First-principles data

[rev-vdW-DF2] gaseous In2I6, from the crystal with space group P21/c, 2 formula units per primitive cell, hypothetical packing copied from the Ga analogue: dipole moment = 0.55 D, lowest harmonic wavenumber = 7 cm-1, mean In-I bond length = 2.781 Å
[B2GP-PLYP-D3(BJ)//ωB97X-D3(BJ)] the gas-phase dissociation SiCpH2 → SiH2 + Cp (remark: not checked against measurements): bond dissociation energy at 0 K = 2.13 eV
[DD-r2SCAN] β-gallium oxide, carbon interstitial (Cᵢ), spin-polarized, total moment 0 μB at charge state +2 and 1 μB at charge state +1 (remark: one charge is never the lowest (negative U)): mass-weighted displacement ΔQ between the charge states (+2/+1) = 2.37 amu^½ Å, largest displacement of an atom between the charge states (+2/+1) = 0.15 Å
[ωB97X-D3(BJ)] gaseous Ru(allyl), name: (allyl)ruthenium: shortest Ru-C distance (center to ligand) = 2.021 Å, longest Ru-C distance (center to ligand) = 2.069 Å
[ωB97M-V/C-PCM//B3LYP-D4] the aqueous cleavage of the Si-N bond of Si(OH)3-N(SiH3)2 (a cluster model of silicon nitride) by water (helped by F⁻), 3 further explicit waters, etchant at 1 mol/L, direct path with no adduct (remark: this method missed its lab check; the change with temperature is unreliable; ωB97M-V's Si-N barriers are far below those from measured etch rates): log10 of the Eyring rate per bond in s⁻¹ (80 °C, 1 mol/L of etchant) = -2.6
[r2SCAN+rVV10] Ruddlesden-Popper Sr₄Ti₃O₁₀ with Sr-site Ca substitution (x = 4/2 per formula unit), lowest arrangement found, stress-free, space group Aea2, the ideal Ruddlesden-Popper cell's axes a ≤ b (remark: not checked against measurements; the Ruddlesden-Popper cell can't hold tilts that may lower it; the cell is polar, so this may be a frozen ferroelectric's response; includes local shifts around the defects): ionic polarization from formal charges = 8.7 μC/cm²
[ωB97X-D3(BJ)] gas-phase reaction SiCl3(CH2CH2CH3) + SiH3NHSiH3 → SiCl2(N(SiH3)2)(CH2CH2CH3) + HCl, second reactant: a molecular model of an imide bridge; surface modeled: silicon nitride: Si-Cl distance (reacting bond in the first reactant) = 2.04 Å, Si-Cl Mayer bond order (reacting bond in the first reactant) = 1.20, Hirshfeld charge on the Si in the first reactant = 0.36 e, H-N distance (reacting bond in the second reactant) = 1.01 Å, H-N Mayer bond order (reacting bond in the second reactant) = 0.91
[r2SCAN+rVV10] freestanding Hf₀.₅Zr₀.₅O₂ membrane with (110) faces and 6 cation layers, derived from the centrosymmetric Pbcn polymorph, 5.0 x 5.7 x 5.2 Å reference cell for hkl, interleaved Hf and Zr planes, uncovered surfaces (remark: not checked against measurements): mean bond length in cation layer 1 (counted from the surface, mean of both faces) = 2.063 Å, mean bond length in cation layer 2 (counted from the surface, mean of both faces) = 2.087 Å, mean bond length in cation layer 3 (counted from the surface, mean of both faces) = 2.089 Å